Simulation summary

InY3N4 in I4/mmm, No. 139
functional: HSE06 with spin-orbit coupling where it matters, at 300 K
hole density-of-states effective mass (HSE06): 1.70 m_e

β-PbF2
functional: HSE06
hole density-of-states effective mass (HSE06): 14.82 m_e
HSE06 electron DOS mass: 2.15 m_e
hole Fermi surface complexity factor (HSE06): 7.6
HSE06 hole effective mass along the lightest direction: 3.85 m_e
mh* in the heaviest direction (HSE06): 3.85 m_e
min[E_VB1(k) − E_VB2(k)] for the top two valence bands near the VBM (HSE06): 2.22 eV